Calculated properties

- β-Si3N4 (space group P63/m, No. 176), tantalum substituting for silicon, charge 0, spin 1/2, about Cs symmetry, nucleus: N with 2 Si at 1.69 to 1.71 Å and 1 Ta at 1.94 Å, 1.94 Å from the atom with the most spin, mean of 2 alike: r2SCAN on HSE06 geometries (remark: in a test radical the isotropic part was over 25% off the all-electron value) ¹⁴N isotropic hyperfine coupling constant 0.60 MHz, b(¹⁴N) in A∥ = a + 2b 1.14 MHz